monoclinic TiTe<sub>3</sub> in P2<sub>1</sub>/m, (100) surface by vdW-DF-cx => surface energy σ 0.33 J m-2
monoclinic CaPbMgWO<sub>6</sub> in Pc by hybrid DFT (HSE06) => calculated band gap 3.64 eV
rhombohedral Zr<sub>2</sub>RuSb<sub>2</sub> in R3m by DFT (r2SCAN) => mean atomic volume 23.2 A^3/atom
Bi2CdS4 in Fd-3m by r2SCAN+rVV10 => weighted surface energy of the Wulff shape 0.46 J m-2, flatness of the equilibrium crystal habit 1, elongation ratio of the Wulff shape 1, equilibrium crystal shape (ECS) sphericity Ψ 0.96, E<sub>f</sub> of a 5 nm nanoparticle -0.412 eV atom⁻¹